formula	space group	case	theory	remark	result
the reaction acac* → CH3C(O)CHC(CH2)O* + H* on Ir(100)	-	acac: acetylacetonate	optB88-vdW//rev-vdW-DF2	the same calculation in rev-vdW-DF2 missed its lab check	activation energy from the adsorbed reactant 0.62 eV
amorphous In-Ga-Zn-O (In:Ga:Zn = 2:1:3)	-	O atom (bonded to 4 Zn; 3.05 Å from the defect) at an O vacancy (charge +2; the missing O was bonded to 1 In, 1 Ga and 2 Zn; nearest metals Zn at 2.2 Å, Ga at 2.3 Å, Zn at 2.4 Å, In at 2.6 Å and Zn at 3.4 Å)	HSE06 on r²SCAN geometries	such values missed their lab check; a learned potential made the glass	C_Q(¹⁷O) -1.86 MHz
shorted thin-film capacitor of wurtzite-structured Zn0.67Mg0.33O(0001) with Zr-terminated ZrN(111) as top and bottom electrodes	-	8 cation layers thick, ordered alloy with zigzag minority-cation chains, rock-salt ZrN strained to match the film, single domain	r²SCAN+rVV10	not checked against measurements; an interface reacted; carriers spilled into the film in r2SCAN+rVV10, so barriers and fields reflect a pinned band edge, not the interface	Pz(film center)/Pz(bulk) 96 %
gallium zinc oxide (amorphous, 1 Ga per 2 Zn)	-	Zn atom (bonded to 4 O; 2.94 Å from the defect) at an O vacancy with one H 3.9 Å away (charge -1; as H on metal; the missing O was bonded to 1 Ga and 3 Zn; the metals nearest to the vacant site are Zn at 1.5 Å, Zn at 1.6 Å, Zn at 1.8 Å, Zn at 2.0 Å and Zn at 3.3 Å)	HSE06 on r²SCAN geometries	such values missed their lab check; a learned potential made the glass; metals trap two of the electrons, and in HSE06 such forms are almost never as stable as charge +1	⁶⁷Zn C_Q 27.1 MHz
alpha-cristobalite SiO2 (101) surface carrying 4.9 × 10¹⁴ single silanols/cm²	-	band of the O-H stretch of OH bonded to Si (2 modes per cell) at the reacting site after the step O-HfBr3* + H2O → O-HfBr2(OH)* + HBr (earlier: HfBr4 binds at O-H and loses Br as HBr), in-plane cell area of 1.6 nm²	r²SCAN+rVV10	the product may have lower forms	avg. bond length (stretching bonds) 0.963 Å; Cartesian interatomic force constant along the bond 49.3 eV/Å²
Ni atom dissolved interstitially in amorphous AlN	-	ground-state site in each structural model, averaged over models	HSE06 on r²SCAN geometries	not checked against measurements; a learned potential made the glass; charge or spin leaves the guest in some cells	acceptor level (0/−) above Ev 2.95 eV
0.5 ML O(3-fold hollow)/W(110)-(2×1)	-	O atom (bonded to 3 W of the surface) of reacted HCOOH (split into CH2O (on W) and O (on W)), 0.88 nm⁻² coverage	RPBE ΔSCF on r²SCAN+rVV10 geometries	its lab check passed, but had no case like this; other products may be lower	binding energy of the O 1s photoemission line (zero at the Fermi level, calibrated using one measured line) 530.40 eV
gallium nitride	-	Au_Ga defect, charge -1, spin 1/2, about C3v symmetry, nucleus: Ga with 4 N at 1.95 to 1.96 Å, 5.19 Å from the atom with the most spin	PBEsol on HSE06 geometries	the isotropic part lacks core polarization	Fermi contact term for ⁶⁹Ga -5.69 MHz; Ga-69 dipolar hyperfine constant A_dip (A∥ = A_iso + 2A_dip) 0.34 MHz
Ti-doped α-Ga2O3 (space group R-3c), 1.56% Ti on the Ga sublattice, 6.5×10²⁰ cm⁻³	-	periodic array of neutral dopants, at the undoped r2SCAN lattice, site symmetry 1	DFT-r2SCAN	the same calculation in HSE06 missed its lab check; another form is close in energy, and other methods may prefer it; dopant states pin the Fermi level, so the carrier count is an estimate	spin-orbit-induced relative change in m*_opt of the undoped host at equivalent rigid-band electron doping 0.0 %
α-aluminum oxide	R-3c	Zn_Al–C_O, charge-state-specific ground-state geometry	DD-r²SCAN	the supercell may bias an open shell's anisotropy; not checked against measurements	lowest principal elastic dipole moment at charge +2 and EF = Ev (positive sign: defect expands the lattice) 6.1 eV; intermediate principal double-force moment of the defect (elastic dipole, positive = expansive), charge +2, Fermi level at the top of the valence band 21.9 eV; P1 in the +2 charge state for EF = Ev (elastic dipole principal values ordered P1 ≥ P2 ≥ P3, positive for dilatation of the crystal) 26.2 eV
CCCHO adsorbed on the Rh(100) surface	-	-	rev-vdW-DF2	-	shortest C–Rh bond length between adsorbate and surface 2.00 Å; shortest O–Rh bond length between adsorbate and surface 2.13 Å; maximum C–C bond distance in the adsorbate 1.43 Å; d(C–H) in the adsorbate 1.10 Å; d(C–O) in the adsorbate 1.35 Å
amorphous In-Ga-Zn-O (In:Ga:Zn = 1:3:6)	-	O atom (bonded to 4 Zn; 3.92 Å from the defect) at interstitial H (charge +1; as a hydroxyl; nearest metals Ga at 2.2 Å, Zn at 2.3 Å, Zn at 2.3 Å, Zn at 2.7 Å and Zn at 2.8 Å)	HSE06 on r²SCAN geometries	such values missed their lab check; a learned potential made the glass; includes a lasting rearrangement of the glass	C_Q(¹⁷O) -3.01 MHz
SiO2 on (11-20) 4H-SiC	-	O atom (bonded to 3 Si at 1.73 to 1.96 Å; 0.4 Å from the defect's centre; 1.1 Å into the 4H-SiC from the interface) at a C vacancy (charge 0; 0.8 Å into the 4H-SiC from the interface) in a stack	HSE06 ΔSCF	atoms' shifts narrowly missed their lab check; one small model of the interface; atoms move off their sites; includes this model's interface dipole	O 1s chemical shift from the average binding energy in the bulk-like region of the amorphous SiO2 in the absence of the defect 0.24 eV
gaseous Hf(OMe)4(NCMe)	-	name: (acetonitrile)tetramethoxohafnium	binary-encounter-Bethe (BEB) theory on G0W0 levels//ωB97X-D3(BJ)	not checked against measurements	total electron impact ionisation cross-section at 10 eV 0.250 Å²; total electron impact ionisation cross-section at 12 eV 1.78 Å²; total electron impact ionisation cross-section at 15 eV 4.49 Å²; total electron impact ionisation cross-section at 20 eV 11.2 Å²; total electron impact ionisation cross-section at 30 eV 21.0 Å²; total electron impact ionisation cross-section at 50 eV 29.6 Å²
gallium arsenide	-	V_Ga–Sn_Ga, charge -1, spin 1/2, about C1 symmetry, nucleus: As with 3 Ga at 2.42 to 2.45 Å, 3.66 Å from the atom with the most spin	DFT-HSE06	probably depends on the cell's size; sensitive to the k-mesh; the isotropic part lacks core polarization; in a test radical the isotropic part was over 25% off the all-electron value	A_iso(⁷⁵As) 84.8 MHz; ⁷⁵As anisotropic hyperfine constant b (A∥ = a + 2b) 14.4 MHz
intermediate formed when NiCl2 undergoes gas-phase ligand exchange with SiH2Cl2 to yield NiHCl and SiHCl3	-	triplet state, old and new bonds both present	ωB97X-V	-	Ni–Cl distance for the extra bond between the two reactants 2.41 Å; Mayer bond order (MBO) of the additional Ni–Cl bond linking the reactants 0.43; Ni–Si distance for the extra bond between the two reactants 2.52 Å; Mayer bond order (MBO) of the additional Ni–Si bond linking the reactants 0.30; sum of Hirshfeld atomic charges Σq over the fragment from reactant 1 -0.02 e; integrated spin density on the atoms of reactant 1 1.83
vapor-phase protolysis CrO2Cl2 + CH3CH(CH3)OH -> CrO2(CH3CH(CH3)O)Cl + HCl	-	-	ωB97X-D3(BJ)	-	singlet TS entropy relative to isolated reactants (T = 298 K, p = 1 bar) -179.1 J/(mol K); zero-point vibrational energy contribution to the enthalpy of activation from separated reactants along the singlet path -9.1 kJ/mol
isolated Mn adatom on TiN(111) with O adsorbed at full coverage on the would-be N sites of the next layer	-	-	rev-vdW-DF2	the same calculation in r2SCAN+rVV10 missed its lab check on metal adatoms; an idealized termination	atomic adsorption energy with respect to the isolated atom (negative means binding) -2.659 eV
hydroxylated (-111) surface of monoclinic HfO2 with 2.3 terminal and 2.3 bridging OH groups per nm²	-	surface O atom (bonded to Hf, and to C of the adsorbate; 0.6 Å above the adsorbate-free surface's top heavy atom) beside intact adsorbed Cr(CO)6, 0.76 nm⁻² coverage	r²SCAN ΔSCF on r²SCAN+rVV10 geometries	its lab check passed, but had no case like this; a bond of the surface opens; less sure, as electrons probably drifted into a level that the hole pulls down	O 1s binding energy (referenced to the vacuum level of the adsorbate-free surface, calibrated to one measured line) 536.57 eV; XPS chemical shift of O 1s from the substrate component 1.37 eV; ΔBE_final(O 1s) vs. substrate peak 0.56 eV
bare (0001)-oriented β-Si3N4 surface	-	C atom (bonded to 2 H, O and C; C-O 1.41 Å, C-C 1.51 Å; one of 2 alike) of intact adsorbed Si(OEt)4, 0.67 nm⁻² coverage	r²SCAN ΔSCF on r²SCAN+rVV10 geometries	not checked against measurements; the surface is metastable, as it has a lower form; partly dissociated, with a bond stretched by over 18%	C 1s core-level shift (CLS) vs. gas-phase TEOS C bonded to 2 H, O and C 0.50 eV; initial-state part of the C 1s shift (relative to C bonded to 2 H, O and C in gaseous Si(OEt)4) 1.69 eV; final-state (screening) part of the C 1s shift (relative to C bonded to 2 H, O and C in gaseous Si(OEt)4) -1.19 eV
amorphous In-Ga-Zn-O (In:Ga:Zn = 2:3:1)	-	O atom (bonded to 1 Ga and 3 Zn; 3.07 Å from the defect) at interstitial H (charge -1; as H on metal; nearest metals Zn at 1.7 Å, Zn at 2.0 Å, In at 2.4 Å, In at 2.8 Å and Ga at 3.6 Å)	DFT-r2SCAN	not checked against measurements; a learned potential made the glass; usually not the lowest form at this charge; includes a lasting rearrangement of the glass; without the cell's charged background, about 0.2 eV higher per unit of positive charge; with the core hole its sign may differ	initial-state O 1s binding energy relative to the average for oxygen in the defect-free film 0.47 eV; initial-state ΔBE(O 1s) vs. the same atom without the defect 0.04 eV
SnF4(001) surface	-	reaction Sn* + 4 F* + 2 Htfac(g) → Sn vacancy + SnF2(tfac)2(g) + 2 HF(g) (tfac = trifluoroacetylacetonate) at a top Sn atom (originally bonded to 6 F), surface area of 1.65 nm² per cell	rev-vdW-DF2//r²SCAN+rVV10	r2SCAN+rVV10 missed its lab check on which materials etch	overall reaction energy per atom removed 2.66 eV
amorphous In-Zn oxide (In:Zn = 2:1)	-	O atom (bonded to 4 In at 2.04 to 2.31 Å), defect-free, quenched sample 5	r²SCAN with semicore states	such values missed their lab check; a learned potential made the glass	C_Q(¹⁷O) -2.06 MHz
Ta(110) (clean surface)	-	ordered monolayer of the carboxylic acid C12H22O2 (R-COOH → RCOO* + ½ H2, R = undec-10-enyl), molecular coverage 3.72 nm⁻², 2 per periodic cell	optB88-vdW on rev-vdW-DF2 geometries	not checked against measurements; a carboxylate has bent over, and binds through its carbon too	reaction energy per molecule relative to the uncoated surface and gas-phase molecules (negative = favorable) -4.67 eV
2H-molybdenum disulphide	P63/mmc	H_i–Ta_Mo, 2H polytype, at the measured lattice, charge 0, C2v symmetry, local vibrational mode: the highest of 4	DFT-HSE06	-	harmonic vibrational frequency 1572 cm^-1
SiH(NMe2)3 adsorbed on hydroxylated rutile SnO2(110), with 4.7 terminal OH and 4.7 bridging OH per nm²	-	coverage 0.78 per nm², reacted: its Si on 1 O, rearranged, and in the adsorbate 1 Si-H bond opened and 1 N-H bond formed	rev-vdW-DF2//r²SCAN+rVV10	not checked against measurements; electrons probably enter the slab's conduction band, so it's sensitive to the cell and method; depends on the slab's thickness; other products may be lower	reaction energy for chemisorption from the gas, with reaction at the surface (negative = exothermic) -1.82 eV
Ag at the Σ7 (321)[-111] symmetric tilt grain boundary in bcc Mo	-	substituting for Mo, 2.69 solute atoms per nm²	r²SCAN + Landauer transport	this method missed its lab check on pure metals' clean boundaries; the solute changed the boundary's structure; may not be converged	increase in resistance-area product over the clean boundary 0.122 fΩ m²; resistance–area product (RA) 0.888 fΩ m²; mean electron reflectivity 51.4 %; conductance per area from the Landauer formula 0.5788 ×10¹⁵ S/m²
hexagonal BN monolayer	-	reaction H2O → OH* + H* (dissociative adsorption), in-plane supercell area of 1.35 nm²	r²SCAN+rVV10	not checked against measurements	E_ads before reaction (negative = bound) -0.15 eV; E_rxn of the product vs. separated reactants 1.09 eV
zincblende Ge0.5Si0.5	-	Fe_Si defect, ordered structure, charge state -2, 4 unpaired electrons, phonon-carrier scattering neglected, defect concentration 1×10²⁰ cm⁻³, T = 300 K, RTA	HSE06 (partly with r²SCAN force constants) + T-matrix and Boltzmann transport	the same calculation in r2SCAN missed its lab check on dopants that give free carriers; leaves out scattering by the defect's spin or reorientation; the real, disordered material conducts heat much less well	phonon frequency at 50% thermal conductivity accumulation 1.4 THz; phonon mean free path Λ corresponding to a normalized cumulative thermal conductivity of 50% 870 nm
magnesium fluoride	P42/mnm	rutile-type, pulled along [110] with all other stress components at zero	DFT-r2SCAN	past the first instability in r2SCAN	transverse strain perpendicular to the loading direction and to [001] at 10% tensile strain 0.0 %; transverse strain perpendicular to the loading direction and to [001] at 12.5% tensile strain 0.1 %; transverse strain perpendicular to the loading direction and to [001] at 15% tensile strain 0.2 %; transverse strain perpendicular to the loading direction and to [001] at 17.5% tensile strain 0.3 %
amorphous In-Ga-Zn oxide (In:Ga:Zn = 3:1:1)	-	In atom (with a share of the trapped electrons; neighbours O at 2.06, 2.20, 2.27 and 2.40 Å; nearest metal Zn at 2.57 Å; 1.93 Å from the defect) at an O vacancy (charge 0; the missing O was bonded to 2 In and 2 Zn; nearest metals Zn at 1.5 Å, In at 1.9 Å, In at 2.3 Å, Zn at 2.3 Å and Zn at 3.5 Å)	DFT-r2SCAN	not checked against measurements; a learned potential made the glass; it may ionize in a larger cell; with the core hole its sign may differ	initial-state In 1s binding energy relative to the average for indium in the defect-free film 0.20 eV; initial-state ΔBE(In 1s) vs. the same atom without the defect 0.05 eV
aluminum	Fm-3m	H adatom on the (111) surface, (1×1) (332) vicinal, B step (close-packed, triangular microfacet), w = 13.1 Å, H in a step fcc-hollow site (1 terrace + 2 step-edge Al neighbours), H spacing along the step 8.5 Å	DFT-PBEsol	not checked against measurements; on a coarse k-mesh; may be a saddle	energy above the most favorable binding site at the step 0.32 eV